{"formula": "ordered PtZn₂Ga₀.₅Al₀.₅", "sg": "P6̄m2, hexagonal", "xc": "r2SCAN meta-GGA", "distance between the nearest platinum and aluminum atoms [Å]": 2.44, "distance between the nearest platinum and gallium atoms [Å]": 2.44, "distance between the nearest platinum and zinc atoms [Å]": 2.60}
{"formula": "NaBa3PaO6", "sg": "R-3c", "xc": "r2SCAN meta-GGA", "distance between the nearest protactinium and oxygen atoms [Å]": 2.19, "distance between the nearest sodium and oxygen atoms [Å]": 2.54, "distance between the nearest barium and oxygen atoms [Å]": 2.63}
{"formula": "EuK₃P₂S₈", "sg": "P2₁, monoclinic", "xc": "r2SCAN+rVV10", "distance between the nearest phosphorus and sulfur atoms [Å]": 2.01, "distance between the nearest europium and sulfur atoms [Å]": 2.89, "distance between the nearest potassium and sulfur atoms [Å]": 3.14}
{"formula": "Al₄AgYGe₂", "sg": "R3̄m, rhombohedral", "xc": "r2SCAN meta-GGA", "distance between the nearest silver and aluminum atoms [Å]": 2.56, "distance between the nearest aluminum and germanium atoms [Å]": 2.58, "distance between the nearest yttrium and germanium atoms [Å]": 2.98}
{"formula": "Al₂Sr₅Sb₆", "sg": "Pbam, orthorhombic", "xc": "r2SCAN+rVV10", "distance between the nearest aluminum and antimony atoms [Å]": 2.69, "Sb–Sb nearest-neighbor distance [Å]": 2.87, "distance between the nearest strontium and antimony atoms [Å]": 3.29}
{"formula": "V₂OF₅", "sg": "C2, monoclinic", "xc": "r2SCAN+U", "distance between the nearest vanadium and oxygen atoms [Å]": 1.64, "distance between the nearest vanadium and fluorine atoms [Å]": 1.89}
{"formula": "V6MnFe", "sg": "Pm-3", "xc": "r2SCAN meta-GGA", "V–V nearest-neighbor distance [Å]": 2.33, "distance between the nearest vanadium and iron atoms [Å]": 2.62, "distance between the nearest vanadium and manganese atoms [Å]": 2.62}
{"formula": "Au₆Cu₅Pt", "sg": "Immm, orthorhombic", "xc": "r2SCAN meta-GGA", "distance between the nearest copper and gold atoms [Å]": 2.65, "distance between the nearest platinum and copper atoms [Å]": 2.79}
{"formula": "LiCo(CO3)(PO4)", "sg": "P21", "xc": "r2SCAN+U", "distance between the nearest carbon and oxygen atoms [Å]": 1.22, "distance between the nearest phosphorus and oxygen atoms [Å]": 1.53, "distance between the nearest cobalt and oxygen atoms [Å]": 1.81, "distance between the nearest lithium and oxygen atoms [Å]": 1.91}
{"formula": "Cu₂UAs₂", "sg": "P3̄m1, trigonal", "xc": "r2SCAN meta-GGA", "distance between the nearest copper and arsenic atoms [Å]": 2.44, "distance between the nearest uranium and arsenic atoms [Å]": 2.90}
{"formula": "Ni₁₂Sc₂Ge₇", "sg": "P6̄, hexagonal", "xc": "r2SCAN meta-GGA", "distance between the nearest nickel and germanium atoms [Å]": 2.27, "distance between the nearest scandium and germanium atoms [Å]": 2.86}
{"formula": "Mg2Pd6B", "sg": "Fm-3m", "xc": "r2SCAN meta-GGA", "distance between the nearest palladium and boron atoms [Å]": 2.06, "distance between the nearest magnesium and palladium atoms [Å]": 2.85}
{"formula": "Sr3Pd2Ga", "sg": "Pnma", "xc": "r2SCAN meta-GGA", "distance between the nearest palladium and gallium atoms [Å]": 2.50, "distance between the nearest strontium and palladium atoms [Å]": 3.11, "distance between the nearest strontium and gallium atoms [Å]": 3.22}
{"formula": "Zn₆ScLa₅", "sg": "Immm, orthorhombic", "xc": "r2SCAN meta-GGA", "distance between the nearest scandium and zinc atoms [Å]": 2.90, "distance between the nearest lanthanum and zinc atoms [Å]": 3.08}
{"formula": "Ga₉Cu₂Ba₃", "sg": "Immm, orthorhombic", "xc": "r2SCAN meta-GGA", "distance between the nearest copper and gallium atoms [Å]": 2.51, "Ga–Ga nearest-neighbor distance [Å]": 2.65, "distance between the nearest barium and gallium atoms [Å]": 3.36, "Ba–Ba nearest-neighbor distance [Å]": 3.63}
{"formula": "Al₅RhHf", "sg": "P4/mmm, tetragonal", "xc": "r2SCAN meta-GGA", "distance between the nearest rhodium and aluminum atoms [Å]": 2.49, "Al–Al nearest-neighbor distance [Å]": 2.73, "distance between the nearest hafnium and aluminum atoms [Å]": 2.88}
{"formula": "C16H17NSi", "sg": "P21/m", "xc": "r2SCAN+rVV10", "distance between the nearest hydrogen and carbon atoms [Å]": 1.08, "distance between the nearest nitrogen and carbon atoms [Å]": 1.32, "C–C nearest-neighbor distance [Å]": 1.36, "distance between the nearest silicon and carbon atoms [Å]": 1.88}
{"formula": "Fe₃V₃C", "sg": "Fd3̄m, cubic", "xc": "r2SCAN meta-GGA", "distance between the nearest vanadium and carbon atoms [Å]": 2.04, "Fe–Fe nearest-neighbor distance [Å]": 2.36}
{"formula": "PaAgLi₂Cl₈", "sg": "P1̄, triclinic", "xc": "r2SCAN+rVV10", "distance between the nearest lithium and chlorine atoms [Å]": 2.32, "distance between the nearest silver and chlorine atoms [Å]": 2.48, "distance between the nearest protactinium and chlorine atoms [Å]": 2.52}
{"formula": "K₂SeS₂", "sg": "Cmc2₁, orthorhombic", "xc": "r2SCAN+rVV10", "distance between the nearest selenium and sulfur atoms [Å]": 2.24, "distance between the nearest potassium and selenium atoms [Å]": 3.18, "distance between the nearest potassium and sulfur atoms [Å]": 3.19}
{"formula": "ZrPdF₆", "sg": "R3̄, rhombohedral", "xc": "r2SCAN meta-GGA", "distance between the nearest zirconium and fluorine atoms [Å]": 2.02, "distance between the nearest palladium and fluorine atoms [Å]": 2.17}
{"formula": "GdLaO₂Cl₂", "sg": "P4mm, tetragonal", "xc": "r2SCAN meta-GGA", "distance between the nearest gadolinium and oxygen atoms [Å]": 2.30, "distance between the nearest lanthanum and oxygen atoms [Å]": 2.37, "distance between the nearest gadolinium and chlorine atoms [Å]": 3.13, "distance between the nearest lanthanum and chlorine atoms [Å]": 3.15}
{"formula": "C14H16CuN2O6", "sg": "P21/c", "xc": "r2SCAN+rVV10", "distance between the nearest hydrogen and oxygen atoms [Å]": 0.98, "distance between the nearest hydrogen and carbon atoms [Å]": 1.08, "distance between the nearest carbon and oxygen atoms [Å]": 1.25, "distance between the nearest nitrogen and carbon atoms [Å]": 1.34, "C–C nearest-neighbor distance [Å]": 1.38, "distance between the nearest nitrogen and copper atoms [Å]": 2.00}
{"formula": "Bi₃Sb₂Te₂", "sg": "C2/m, monoclinic", "xc": "r2SCAN+rVV10", "Sb–Sb nearest-neighbor distance [Å]": 2.88, "distance between the nearest bismuth and antimony atoms [Å]": 2.99, "distance between the nearest bismuth and tellurium atoms [Å]": 3.06}
{"formula": "Zr₂P", "sg": "Pnma, orthorhombic", "xc": "r2SCAN meta-GGA", "distance between the nearest zirconium and phosphorus atoms [Å]": 2.65}
{"formula": "C₁₅H₁₁BrO₂S", "sg": "P1̄, triclinic", "xc": "r2SCAN+rVV10", "distance between the nearest carbon and hydrogen atoms [Å]": 1.08, "distance between the nearest carbon and oxygen atoms [Å]": 1.37, "C–C nearest-neighbor distance [Å]": 1.38, "distance between the nearest oxygen and sulfur atoms [Å]": 1.50, "distance between the nearest carbon and bromine atoms [Å]": 1.90}
{"formula": "GaZrSc₂", "sg": "P4/mmm, tetragonal", "xc": "r2SCAN meta-GGA", "distance between the nearest scandium and gallium atoms [Å]": 2.91, "distance between the nearest scandium and zirconium atoms [Å]": 3.21}
{"formula": "Mn₂WHf", "sg": "P4/mmm, tetragonal", "xc": "r2SCAN meta-GGA", "distance between the nearest tungsten and manganese atoms [Å]": 2.58, "distance between the nearest hafnium and manganese atoms [Å]": 2.71}
{"formula": "Li₄Ni₂H₃P₄O₁₆", "sg": "P1, triclinic", "xc": "r2SCAN+U", "distance between the nearest hydrogen and oxygen atoms [Å]": 0.97, "distance between the nearest phosphorus and oxygen atoms [Å]": 1.51, "distance between the nearest lithium and oxygen atoms [Å]": 1.91, "distance between the nearest nickel and oxygen atoms [Å]": 1.95}
{"formula": "Zn₈AuMg₃", "sg": "R3m, rhombohedral", "xc": "r2SCAN meta-GGA", "Zn–Zn nearest-neighbor distance [Å]": 2.54, "distance between the nearest magnesium and zinc atoms [Å]": 2.94, "distance between the nearest gold and zinc atoms [Å]": 2.97}
{"formula": "W₄MgO₁₂", "sg": "P1, triclinic", "xc": "r2SCAN+U", "distance between the nearest tungsten and oxygen atoms [Å]": 1.78, "distance between the nearest magnesium and oxygen atoms [Å]": 2.12}
{"formula": "ordered Ga₀.₅Al₀.₅Sb", "sg": "I4̄2d, tetragonal", "xc": "r2SCAN+rVV10", "distance between the nearest gallium and antimony atoms [Å]": 2.65, "distance between the nearest aluminum and antimony atoms [Å]": 2.66}